First-principles data

* Y<sub>7</sub>Ga<sub>2</sub>Te<sub>2</sub> (#44): r2SCAN bulk modulus B 61 GPa
* Hf<sub>3</sub>TaB<sub>4</sub> (#6): r2SCAN V/N 12 Å³/atom
* CaLaNi<sub>6</sub>Pd<sub>2</sub>B<sub>2</sub> (#191): r2SCAN (remark: metallic, and in good metals electrons carry most of the heat) B/G 2.26, longitudinal wave speed c<sub>L</sub> 5.49 km/s, sound velocity v<sub>T</sub> (shear mode) 2.90 km/s, average sound velocity 3.24 km/s, Debye temperature T<sub>D</sub> 406 K, κ<sub>L</sub>,min 1.1 W/mK
* Ag<sub>5</sub>Sn (#12): r2SCAN shear modulus of elasticity 22.8 GPa, Young's modulus E 63.3 GPa, Poisson ratio 0.39, D<sub>calc</sub> 9.98 g/cm³, K 94.1 GPa, universal anisotropy factor A<sub>U</sub> 2.6